Simulation summary

[r²SCAN] Ti2IrPt (space group #65): reflectance at 450 nm = 54 %, reflectance at 550 nm = 54 %, reflectance at 633 nm = 55 %, reflectance at 650 nm = 55 %